Simulation summary

r2SCAN run on CaRu2O6 in Pnma, no. 62 finished: ΔHf = -1.66 eV per atom
r2SCAN run on Bi2MoO6 in Pbca, no. 61 finished: principal component of the electric field gradient at the bismuth site = -34.8 ×10²¹ V/m², electric field gradient asymmetry η at the bismuth nucleus = 0.33, Bi quadrupolar coupling constant CQ (absolute value) = 355 MHz, highest pure quadrupole resonance frequency of bismuth = 58.6 MHz, principal component of the electric field gradient at the molybdenum site = -15.2 ×10²¹ V/m², electric field gradient asymmetry η at the molybdenum nucleus = 0.13